With r²SCAN, we obtain for orthorhombic RbRa2BiO5 [No. 71] a Bi–O nearest-neighbor distance of 2.12 Å, a Ra–O nearest-neighbor distance of 2.68 Å and a Rb–O nearest-neighbor distance of 3.28 Å.